We ran r2SCAN on TaV3Fe4P4 [Pm] and found that its average distance from V to its 15 nearest neighbors is 2.721 Å and its average distance from Ta to its 15 nearest neighbors is 2.749 Å.